Simulation summary

Al₂InB₂As₅ [Cm]
functional: DFT-LDA
energy of formation: -0.08 eV per atom